First-principles data

compound & theory & remark & result \\
\hline
amorphous Hf$_{0.65}$Zr$_{0.26}$La$_{0.09}$O$_{0.92}$N$_{0.69}$ & r2SCAN+rVV10 & a learned potential made the glass & density ρ 8.544 g/cc; Young's modulus 154 GPa; cation coordination number (mean) 6.06; average bond distance 2.187 angstrom; formation energy per atom -2.82 eV/atom \\
amorphous Ta54Si46 oxide & r2SCAN & a learned potential made the glass & ε$_s$ 8.83 \\
amorphous Se$_{52}$Si$_{40}$S$_8$ & r2SCAN+rVV10 & a learned potential made the glass & density ρ 3.108 g/cc; Young's modulus 20.0 GPa; mean coordination number (MCN) 2.80; average bond distance 2.286 angstrom; formation energy per atom -0.357 eV/atom \\
amorphous Al$_{0.34}$Hf$_{0.33}$Si$_{0.33}$O$_{1.67}$N$_{0.11}$ & r2SCAN & a learned potential made the glass & ε$_s$ 10.3 \\